Compound, Symmetry, System, Method, Remark, Result
W3Ti2Si2C7, R3m, at 6 GPa, DFT-PBEsol, "doubtful: the average over energy may be far from the value at the Fermi level itself, and can even change the other way", "near-Fermi-level density of states (DOS, window half-width ≈ 0.4 eV) 0.394 states/eV per atom"
V8Ga4BC3, R3m, "+1.6% biaxial strain in the (0001) plane, other dimensions held", DFT-r2SCAN, -, mean distance to the closest neighbouring atom 2.203 angstrom; smallest first-neighbour distance of gallium 2.711 angstrom; d_max from Ga to its first coordination shell 3.226 angstrom
Cs6OSe2, No. 164, at 0.5 GPa, DFT-PBEsol, -, atomic volume 36 A^3/atom
Nb2Se9, No. 15, -, HSE06+D3, -, calculated minimum direct band gap 1.648 eV
Sc2RuRhCo4C2, No. 139, -, PET-OMat-S (machine-learned potential), -, atomic volume 12 A^3/atom
RhPd3, No. 47, -, MS-PBEl, -, mean carrier speed at the Fermi energy 2.376 10⁵ m/s
InGaAl4Sb4P2, Cm, on the lattice of InGaAl4Sb4As2, revM11, -, calculated minimum direct band gap 5.306 eV
Cd3MnS3Se, No. 123, -, DFT-r2SCAN, not the ground state, atomic volume 20 A^3/atom
Cd2BO3F, No. 167, -, DFT-r2SCAN, -, calculated energy band gap 2.6 eV
PbO2, No. 62, "+3% uniaxial strain along [010], other dimensions held", DFT-r2SCAN, -, longitudinal stress in uniaxial tension (+) or compression (−) 5.165 GPa
Zr2CoNiBi2, No. 115, -, optB88-vdW, -, "near-Fermi-level density of states (DOS, window half-width ≈ 0.2 eV) 0.524 states/eV per atom"
Mg4ZrAg5, P4/mmm, -, DFT-r2SCAN, -, E_f -0.2 eV per atom